r2SCAN+rVV10 gives Na(110) [Im3̄m] on CoSi(110) [P2₁3] a work of separation of 1.54 J m⁻², a minimum atom–atom distance between film and substrate of 2.79 angstrom and a contact potential difference of -2.16 eV.
r2SCAN+rVV10 gives P4/mmm NbIr(101) on P-6m2 WC(10-10) a work of separation of 5.16 J m⁻², a minimum atom–atom distance between film and substrate of 2.00 angstrom and a contact potential difference of -1.08 eV.
r2SCAN+rVV10 gives Ru(0001) [P6₃/mmc] on LaMg(111) [Pm3̄m] a work of separation of 3.09 J m⁻², a minimum atom–atom distance between film and substrate of 2.41 angstrom and a contact potential difference of 2.66 eV.
r2SCAN+rVV10 predicts that ZnS(110) [F4̄3m] on TiNb₃O₆(101̄1) [R3̄] has a work of separation of 0.859 J m⁻², a minimum atom–atom distance between film and substrate of 2.04 angstrom and an interface dipole potential of 1.14 eV.
r2SCAN+rVV10 predicts that ThCu₂P₂(0001) [P3̄m1] on Ge(111) [Fd3̄m] has a work of separation of 1.66 J m⁻², a minimum atom–atom distance between film and substrate of 2.39 angstrom and an interface dipole potential of -0.356 eV.
r2SCAN+rVV10 gives Ag₂GeS₃(100) [Cmc2₁] on BeTe(110) [F4̄3m] a work of separation of 0.250 J m⁻², a minimum atom–atom distance between film and substrate of 2.12 angstrom and an interface dipole potential of -0.335 eV.
r2SCAN+rVV10 predicts that P4/mbm Ta3B2(110) on Pnma NdRhO3(100) (remark: this method failed a lab check: work of separation) has a work of separation of 5.11 J m⁻².
r2SCAN+rVV10 predicts that GaP(110) [F4̄3m] on ScNiBi(110) [F4̄3m] has a work of separation of 1.42 J m⁻², a minimum atom–atom distance between film and substrate of 2.24 angstrom and an interface dipole potential of 0.775 eV.